formula  symmetry  system  method  cell volume per atom [Å3/atom]
hexagonal RhCu7  P-6m2  -  PBEsol  13
orthorhombic PdAg2Te  Cmcm  -  r2SCAN  21
tetragonal Ba2SnTiO6  P4/mmm  P4/mmm symmetry prior to optimization  MACE-MPA-0 (machine-learned potential)  14
tetragonal Y4CuZn  P4/mmm  -  vdW-DF-C09  24
Ni3Ga  I4/mmm  -  PBEsol  11
tetragonal Rb4SnPb3Br12  I4/m  -  MACE-MPA-0+D3(BJ) (machine-learned potential)  38
trigonal AgScS2  P3m1  -  B3LYP  22
tetragonal Zr4Pd4In2BiSb  I-4  biaxially strained by +0.5% in the (001) plane  PBEsol  21